DFT results

Compound	Symmetry	Functional	Result	measured
FeCuSr<sub>2</sub>O<sub>3</sub>S	P4/nmm	DFT (r2SCAN)	theoretical density 5.26 g cm⁻³; formation energy ΔE<sub>cp</sub> relative to the most competing phases -5 meV per atom; atomisation energy per atom 5.07 eV per atom	-
MgFeS<sub>2</sub>O<sub>8</sub>	C2/m	r2SCAN+U	theoretical density 3.33 g cm⁻³; formation energy ΔE<sub>cp</sub> relative to the most competing phases -3 meV per atom	-
Fe<sub>2</sub>CeC<sub>2</sub>	Fddd	DFT (r2SCAN)	theoretical density 8.07 g cm⁻³; formation energy ΔE<sub>cp</sub> relative to the most competing phases 98 meV per atom; atomisation energy per atom 5.81 eV per atom; electronic density of states at the Fermi level N(E<sub>F</sub>) 0.92 per eV per atom	-
sodium manganese dioxide	Cmcm	r2SCAN+U	theoretical density 4.20 g cm⁻³; formation energy ΔE<sub>cp</sub> relative to the most competing phases 19 meV per atom	NaMnO2 (β, Pmmn): density = 4.2 g/cm³